orthorhombic Sc2Ge in Pnma, (210) facet; r2SCAN (remark: on (210), with the saddle 0.68 eV below the gas); r2SCAN NH3(g) dissociative chemisorption barrier 0.00 eV